First-principles data

| formula | case | theory | shortest bond from adsorbate I to surface Co [Å] |
|---|---|---|---|
| atom of iodine bound to the silicon-terminated (111) face of CoSi2 already covered with 5.4 cobalt atoms per square nanometer | slab cell with a surface area of 1.12 nm² | rev-vdW-DF2 | 2.69 |